Computed values

Mg6CuGa2 (P-62m)
functional: HSE06
remark: without LO-TO splitting
top zone-centre optical mode: 257 cm⁻¹

rhombohedral KRuBi₂O₆ (R3, No. 146), -2.4% (0001) biaxial strain
functional: GGA-PBEsol
mean atomic volume: 14.7 Å³/atom